Calculated properties

We ran hybrid DFT (HSE06) on a neutral Te-site vacancy (site 1 of 2) in Y6SbTe3S2 [C2/m] (36-atom cell) and found that its N(E) within ~0.4 eV of EF is 0.375 states/eV per atom. When L12 Ni3In is calculated with DFT (r2SCAN), the N(E) within ~0.4 eV of EF is 0.725 states/eV per atom, the spin polarization around the Fermi energy is -53.18 % and the largest on-site spin moment is 0.354 μB. We ran DFT-PBEsol on Zn at the Ga position in MnRuFeGa [R3m] (1 in 8) and found that its N(E) within ~0.4 eV of EF is 0.678 states/eV per atom, its net spin magnetisation per cell is 0.085 μB and its largest on-site spin moment is 2.396 μB. We ran DFT (r2SCAN) on Cu substituting for Au in AuGeAs2 [I-42d] (1 in 8) and found that its N(E) within ~0.4 eV of EF is 0.404 states/eV per atom. We ran vdW-DF-cx on Sn substituting for Mg in AlB2-type MgB2 [P6/mmm] (1 in 24) and found that its N(E) within ~0.4 eV of EF is 0.221 states/eV per atom. When Pb at the Sc position (3-fold site) in Sc2Ge3S3Te3 [R3m] (1 in 6) is calculated with r2SCAN+rVV10, the N(E) within ~0.4 eV of EF is 0.134 states/eV per atom. When ordered SnS1.25Te0.75 [P3m1] is calculated with revTPSS, the N(E) within ~0.4 eV of EF is 0.282 states/eV per atom. When a neutral Sn-site vacancy in CsSnSb [C2/m] (36-atom cell) is calculated with BEEF-vdW, the N(E) within ~0.4 eV of EF is 0.305 states/eV per atom.